DFT results

With r2SCAN, we obtain for interstitial H in amorphous In-Ga-Sn oxide (In:Ga:Sn = 1:1:1) (charge +1, as a hydroxyl whose O is bonded to Ga at 1.91 Å, In at 2.16 Å, with the next O 1.93 Å from H) (remark: a learned potential made the glass; this method's wavenumbers just missed their lab check) a harmonic O–H stretch wavenumber of 3469 1/cm, a R_O-H of 0.979 Å and a Bader charge of H of 0.60 e.